Compound & Symmetry & Method & Magnetic moment [μ_B/atom] \\
\hline
monoclinic Fe₃O₆V & Pc & r2SCAN+U & 0.0 \\